Calculated properties

Q: What does HSE06 give for Sr₃Au₂Al₇ (space group R-3m) (remark: doubtful: it includes the strain energy of another functional's geometry)?
A: The ΔEf is -0.41 eV atom⁻¹.

Task: estimate the r2SCAN result for Ti₃NbNiCu₃ (space group Pmm2).
Answer: ΔEf -0.14 eV atom⁻¹

Q: What does PET-OMAD-S+D3(BJ) (machine-learned potential) give for Al₄As₃Sb (space group Cm)?
A: The ΔEf is -0.25 eV atom⁻¹.

Q: What does BEEF-vdW give for Hf₂Zr₃Ti₅Zn₁₀ (space group I4mm) (remark: doubtful: it includes the strain energy of another functional's geometry)?
A: The ΔEf is -0.19 eV atom⁻¹.